crystal & space group & system & method & energy relative to the unstrained cell [meV/atom] & mean in-plane stress, positive in tension [GPa] \\
\hline
Al$_3$C$_3$Sc & P6$_3$/mmc, hexagonal & (0001) in-plane biaxial strain of +0.75% & PBEsol & 1.498 & 3.302 \\